anatase TiO2 ((101) film at +2% biaxial strain, space group C2/m, the ideal anatase cell's axes, single domain at 0 K and fixed strain) was studied in LDA (remark: the same calculation in r2SCAN+rVV10 missed its lab check), where its Tr(ε_static)/3 equals 52.7, its total (electronic + ionic) out-of-plane dielectric constant equals 42.3, its static relative permittivity along the a axis equals 46.7, its static relative permittivity along the b axis equals 83.0 and its total (ionic + electronic) dielectric constant in the c direction equals 28.3.

The removal of one surface atom as SiCl2(g) on initially bare Si(100), with buckled dimers (p(2×2)), after adsorbing 1.7 Cl per nm² (1.18 nm² cell) was studied in RPBE//r2SCAN+rVV10 (remark: not checked against measurements; an upper bound), where its E_removal (easiest site found, any ligands from the surface) equals 4.22 eV.

Within r2SCAN-D4//ωB97X-D3(BJ), the gas-phase dissociation WF6(SMe2) → WF5(SMe2) + F (remark: not checked against measurements) is found to have a bond dissociation energy at 0 K of 4.30 eV.

Within LAK on r2SCAN geometries, an O atom (bonded to 2 Ga and 1 Zn; 3.28 Å from the defect) at an O vacancy holding one H (charge +1; as H on metal; the missing O was bonded to 1 In, 1 Ga and 1 Zn; nearest metals Zn at 2.0 Å, Ga at 2.0 Å, In at 2.5 Å, Ga at 2.7 Å and Ga at 3.1 Å) in InGaZnO4 with an amorphous structure (remark: such values missed their lab check; a learned potential made the glass) is found to have a ¹⁷O quadrupolar coupling constant C_Q of 5.72 MHz.

molecular H2 trapped interstitially in an amorphous In/Ga/Zn oxide, In:Ga:Zn = 1:3:2 (mean over sites beside voids) was studied in HSE06 + transition-state theory with r2SCAN prefactors (remark: a learned potential made the glass; not checked against measurements), where its log10 of the per-second rate, lowest barrier, for H2 → metal-site H + hydroxyl at charge 0 and 100 °C equals 2.4, its log10 of the per-second rate, lowest barrier, for H2 → metal-site H + hydroxyl at charge 0 and 250 °C equals 5.2 and its log10 of the per-second rate, lowest barrier, for H2 → metal-site H + hydroxyl at charge 0 and 400 °C equals 6.6.

Within rev-vdW-DF2, the band of the antisymmetric N-C stretch of CH3 bonded to N (mixed with the skeletal bend at Si bonded to two C and two N; rock of CH3 bonded to N; one mode per cell) at the reacting site after the step N-H* + SiMe3(NMe2) → N-SiMe2(NMe2)* + CH4 on β-Si3N4(0001) with 6.0 NH2/nm² and 6.0 NH/nm² (lateral cell size 1.5 nm²) (remark: the product may have lower forms) is found to have an average length of the stretching bonds of 1.457 Å.

the fragmentation of an isolated IrCl(CO)3 molecule into IrCl(CO)2⁻ and CO upon electron attachment was studied in CCSD(T)//ωB97X-D3(BJ) (remark: not checked against measurements), where its E_th (thermochemical, 0 K) equals -0.67 eV.

cubic Laves phase TaBe2 (at the r2SCAN equilibrium geometry) was studied in r2SCAN + spin-orbit coupling, where its ⟨v_F⟩ equals 3.61 ×10⁵ m/s.

An arsenic-for-indium substitution (As_In) in InP (neutral charge state) was studied in r2SCAN, where its As off-site displacement Δr equals 0.00 Å.

An inhibitor layer of butanethiol (bound by BuSH + OH* → C4H9S* + H2O) on Cu2O(100) with 5.6 bridging OH per 100 Å² (model for the native oxide on copper) (lateral cell area: 1.43 nm²) was studied in r2SCAN+rVV10 (remark: this method missed its lab check on layers' densities and losses), where its reaction energy per additional molecule on increasing the coverage from 4.2 to 4.9 nm⁻² equals -1.28 eV and its reaction energy per additional molecule on increasing the coverage from 4.9 to 5.6 nm⁻² equals -1.35 eV.

Within RPBE, the fcc Ir(111)/bcc W(110)/fcc Ir(111) trilayer with a spacer 7 atomic planes thick (bottom layer first, near-coincidence cell with 15, 14 and 15 surface unit cells, strain no more than 1.8%, twist angles between neighbouring crystals' close-packed directions θ_1 = 11°, θ_2 = 11°, leads mutually twinned) (remark: the same calculation in r2SCAN missed its lab check; an idealized interface) is found to have a W/upper Ir interface work of adhesion of 4.71 J m⁻².

Within r2SCAN+rVV10//rev-vdW-DF2, WF3 adsorbed on Si-terminated tetragonal WSi2(112) (remark: the same calculation in rev-vdW-DF2 missed its lab check on binding energies; some starts fell apart, so it may be short-lived) is found to have a G_ads (harmonic), 10 Pa, 200 °C of -2.62 eV, a G_ads (harmonic), 10 Pa, 300 °C of -2.33 eV and a G_ads (harmonic), 10 Pa, 400 °C of -2.04 eV.

gaseous Cu(acac)2 (name: bis(acetylacetonato)copper) was studied in binary-encounter-Bethe (BEB) theory on Hartree-Fock orbitals with an ωB97M-V threshold (remark: not checked against measurements; Hartree-Fock's electronic state may differ from DFT's), where its total electron-impact ionization cross section at 10 eV equals 0.446 Å², its total electron-impact ionization cross section at 12 eV equals 1.20 Å², its total electron-impact ionization cross section at 15 eV equals 2.95 Å², its total electron-impact ionization cross section at 20 eV equals 8.33 Å², its total electron-impact ionization cross section at 30 eV equals 17.5 Å² and its total electron-impact ionization cross section at 50 eV equals 26.3 Å².

a free-standing Hf0.5Zr0.5O2 slab (parent phase: polar orthorhombic Pca21, orientation: (111), cation layers: 5) (polarization along c, alternating Hf and Zr planes, 1 Cl⁻ adsorbed on the positive surface and as many H⁺ on the negative surface per 45 Å² cell) was studied in r2SCAN+rVV10 (remark: not checked against measurements), where its average Bader charge per cation in cation layer 1 from the P+ surface equals 2.64 e, its average Bader charge per cation in cation layer 2 from the P+ surface equals 2.67 e, its average Bader charge per cation in cation layer 3 from the P+ surface equals 2.67 e, its average Bader charge per cation in cation layer 4 from the P+ surface equals 2.68 e and its average Bader charge per cation in cation layer 5 from the P+ surface equals 2.65 e.

CH2CHCHCO(ads) → CHCHCHCO(ads) + H(ads) on the Rh(211) surface was studied in RPBE//rev-vdW-DF2, where its E_TS − E_IS, with the adsorbed reactant as initial state equals 0.82 eV and its transition-state energy relative to the gas-phase reactant equals -0.81 eV.

A C atom (in C2H6Al; bonded to 3 H and Al) of reacted AlMe3 (split into C2H6Al (on O and Ru) and CH3 (on Ru)) on O(2×2)/Ru(0001) surface with hcp-site O at 1/4 ML coverage (coverage 0.99 × 10¹⁴ cm⁻²) was studied in r2SCAN ΔSCF on r2SCAN+rVV10 geometries (remark: its lab check passed, but had no case like this; other products may be lower), where its binding energy E_b of the carbon 1s level with respect to the Fermi energy after calibration to one experimental line equals 283.45 eV.

Within RPBE, Sn at the Σ19 symmetric tilt grain boundary of bcc Mo with boundary plane (116) and tilt axis [1-10] (area per solute atom of 0.61 nm²) (remark: the same calculation in r2SCAN missed its lab check) is found to have a minimum segregation energy over all sites, relative to a substitutional site in bulk Mo (negative if bound) of -1.16 eV.

Within r2SCAN+rVV10//rev-vdW-DF2, CHCHCHCHCHCH(ads) → CHCHCHCHCHC(ads) + H(ads) on the Co(0001) surface (remark: not checked against measurements; its magnetic state may differ from rev-vdW-DF2's) is found to have a ΔE of reaction with adsorbates at infinite separation of 0.09 eV.

Within one-shot HSE06 on r2SCAN+rVV10 orbitals and geometries, a free-standing (112) film of 8 cation layers cut from tetragonal (P42/nmc) ZrO2 (indexed on a 3.6 × 3.6 × 5.2 Å cell, with 1 × (O replaced by NH) on each face per 37 Å² cell) (remark: this method missed its lab check; it may have no barrier to the lower form; sensitive to the arrangement of H; only metastable; the k-mesh can miss a band edge) is found to have an IP (bulk VBM, average of both sides) of 7.87 eV.

Within r2SCAN+rVV10//rev-vdW-DF2, the reaction CH3CHCH* → CH3CCH* + H* on Mo/N-terminated β-Mo2N(001) (remark: not checked against measurements) is found to have a ΔE of reaction with adsorbates at infinite separation of -0.06 eV.

the gas-phase electron-impact dissociative ionization e + LaCl3(AsH3) → LaCl3⁺ + AsH3 + 2e was studied in r2SCAN-D4//ωB97X-D3(BJ) (remark: not checked against measurements), where its E_th (thermochemical, 0 K) equals 10.41 eV.

Within PBE0-D3(BJ)//ωB97X-D3(BJ), the gas-phase dissociative ionization e⁻ + SnMe2I2 → SnMeI2⁺ + CH3 + 2 e⁻ (remark: not checked against measurements) is found to have an E_th (thermochemical, 0 K) of 9.94 eV.

the reaction ZrCl4(PH3)(g) + e⁻ → ZrCl4⁻(g) + PH3⁺(g) + e⁻ was studied in PBE0-D3(BJ)//ωB97X-D3(BJ) (remark: not checked against measurements), where its E_th (thermochemical, 0 K) equals 8.59 eV.

Within HSE06 on r2SCAN geometries, an In atom (with a share of the trapped electrons; neighbours O at 2.20, 2.20, 2.22 and 2.40 Å; nearest metal Ga at 2.91 Å; 1.76 Å from the defect) at an O vacancy (charge 0; the missing O was bonded to 1 In and 3 Ga; nearest metals In at 1.8 Å, Ga at 1.9 Å, Ga at 2.3 Å, Ga at 2.3 Å and Ga at 3.2 Å) in amorphous indium-gallium oxide (1:2 In:Ga) (remark: such values missed their lab check, which had only other elements; a learned potential made the glass) is found to have a nuclear quadrupole interaction constant C_Q(¹¹⁵In) of 377 MHz and an electric field gradient asymmetry parameter of 0.81.

A Zn atom (bonded to 4 O; 3.95 Å from the defect) at an O vacancy holding one H (charge +1; as H on metal; the missing O was bonded to 3 In; nearest metals In at 2.0 Å, In at 2.3 Å, In at 2.5 Å, Zn at 3.6 Å and In at 3.7 Å) in amorphous 3:1:2 indium-gallium-zinc oxide was studied in r2SCAN (remark: not checked against measurements; a learned potential made the glass; without the cell's charged background, about 0.2 eV higher per unit of positive charge; with the core hole its sign may differ), where its initial-state Zn 1s binding energy relative to the average for zinc in the defect-free film equals 0.65 eV and its Zn 1s BE shift (initial state only, same atom, defective minus pristine) equals 0.28 eV.

the gas-phase dissociative ionization e⁻ + Nb(NtBu)Cl3 → Nb(NtBu)Cl2 + Cl⁺ + 2 e⁻ was studied in r2SCAN-D4//ωB97X-D3(BJ) (remark: not checked against measurements), where its E_th (thermochemical, 0 K) equals 17.70 eV.

Within optB88-vdW//r2SCAN+rVV10, pyridine adsorbed on bare C54-phase TiSi2(001) (lateral cell area: 1.57 nm²) (remark: not checked against measurements; the slab has a lower form) is found to have a non-dissociative adsorption energy (negative if bound) of -1.42 eV.

The Mn_Cu-N_i pair in cubic Cu (Fm-3m) (supercell size: 108 sites) was studied in r2SCAN (remark: not checked against measurements; only an order of magnitude, with no vibrational entropy), where its log₁₀ K_eq for the pairing reaction X + Y ⇌ XY at 100 °C (dilute limit, concentrations normalized per host atom) equals 8.5 and its log₁₀ K_eq for the pairing reaction X + Y ⇌ XY at 400 °C (dilute limit, concentrations normalized per host atom) equals 5.1.

The hydrogen–hydrogen complex (H_i–H_i) in α-Al2O3 (R-3c) (charge +1, spin 1/2, about C1 symmetry, nucleus: O with 1 H at 1.06 Å and 4 Al at 1.91 to 2.15 Å, 2.14 Å from the atom with the most spin) was studied in r2SCAN on HSE06 geometries (remark: this charge is never the stable one), where its ¹⁷O quadrupole coupling constant equals -4.68 MHz and its net spin within the atom's Voronoi cell equals 0.101 electrons.

The reaction GaCl* + F* + HCl(g) → GaCl2* + HF(g) at a top Ga atom (originally bonded to 6 F) on hexacoordinate site on the (01-12) face of GaF3 (lateral cell area of 2.01 nm²) was studied in rev-vdW-DF2//r2SCAN+rVV10 (remark: not checked against measurements; a state may be metastable), where its energy of reaction for ligand uptake equals 0.14 eV.

Within LAK on r2SCAN geometries, Ge (Fd-3m) with Te on 3.12% of the Ge sites (1.4×10²¹ cm⁻³) (periodic array of neutral dopants, at the undoped r2SCAN lattice, no spin-orbit coupling, conduction band edge taken at L) (remark: not checked against measurements) is found to have a free electrons per dopant of 2.

An O atom (bonded to 2 In and 1 Zn; 2.80 Å from the defect) at an O vacancy holding one H (charge +1; as H on metal; the missing O was bonded to 3 In; nearest metals In at 2.1 Å, In at 2.3 Å, In at 2.4 Å, In at 2.9 Å and Zn at 3.2 Å) in amorphous 10:1:1 indium-gallium-zinc oxide was studied in LAK on r2SCAN geometries (remark: such values missed their lab check; a learned potential made the glass), where its ¹⁷O quadrupolar coupling constant C_Q equals 4.21 MHz.